Calculated properties

compound	symmetry	theory	result	lab value
LiAlSiS4	I-4	r2SCAN meta-GGA	ρ 2.12 g cm⁻³; signed distance to the hull of all other phases (positive above) 5 meV/atom; cohesive energy per atom 4.26 eV per atom	-
LuMgAl	P-62m	r2SCAN meta-GGA	ρ 5.60 g cm⁻³; signed distance to the hull of all other phases (positive above) 5 meV/atom; cohesive energy per atom 3.50 eV per atom; density of states at the Fermi level 0.18 per eV per atom	-
KMo3Te3	P63/m	r²SCAN+rVV10	ρ 6.38 g cm⁻³; signed distance to the hull of all other phases (positive above) -78 meV/atom; cohesive energy per atom 4.35 eV per atom	-
TiVH3	P4/nmm	r2SCAN meta-GGA	ρ 4.59 g cm⁻³; cohesive energy per atom 3.68 eV per atom; density of states at the Fermi level 0.284 per eV per atom	-
Pd6CdPb	Fm-3m	DFT (PBEsol)	ρ 12.46 g cm⁻³; density of states at the Fermi level 0.90 per eV per atom	-
Li7NBr4	Imm2	r²SCAN+rVV10	ρ 2.87 g cm⁻³; signed distance to the hull of all other phases (positive above) 24 meV/atom; cohesive energy per atom 3.14 eV per atom	-
Nb2BAs	P63/mmc	r2SCAN meta-GGA	ρ 7.57 g cm⁻³; cohesive energy per atom 6.28 eV per atom; density of states at the Fermi level 0.293 per eV per atom	-
CaSeO4	I41/a	r2SCAN meta-GGA	ρ 4.09 g cm⁻³; signed distance to the hull of all other phases (positive above) -111 meV/atom; cohesive energy per atom 4.48 eV per atom	density 3.93 g/cm³ (tetragonal)